Calculations on RbLu(SeO4)2 (P-3) with r2SCAN meta-GGA yield a valence-band separation Ev1 − Ev2 of 0.00 eV.

Calculations on ZnP4 (P21/c, no. 14) with r2SCAN meta-GGA yield a valence-band separation Ev1 − Ev2 of 0.42 eV.

With r2SCAN+rVV10, we obtain for C11H11N3O3 (P21, no. 4) a valence-band separation Ev1 − Ev2 of 0.01 eV.

With r2SCAN meta-GGA, we obtain for KHF2 (R-3m, no. 166) a valence-band separation Ev1 − Ev2 of 0.00 eV.